{"formula": "Mn2HfWO8", "sg": "Cmmm", "xc": "B3LYP", "remark": "not the ground state", "calculated maximum gap around the Fermi energy [eV]": 2.308, "calculated E_LUMO − E_HOMO [eV]": 2.308, "highest spin magnetic moment among all atomic sites [μ_B]": 3.720}
{"formula": "CuSe", "sg": "Cmcm", "case": "I substituting for Se (4-fold site), 1 in 18", "xc": "LDA", "remark": "doubtful: it includes the strain energy of another functional's geometry", "ΔE_sub [eV]": 0.07}
{"formula": "ScAgCuIn(110) surface", "sg": "F4̄3m", "case": "11.5 Å thin film", "xc": "r²SCAN+D3(BJ)", "E_vac − E_F [eV]": 4.18}
{"formula": "CaLa₂Cu₃", "sg": "P4/mmm", "case": "Hf on the La site (Hf_{La}), 1 of 8 replaced", "xc": "rMS-RPBEl", "mean density of states in a window of roughly ±0.4 eV centred on E_F [states/eV per atom]": 0.782}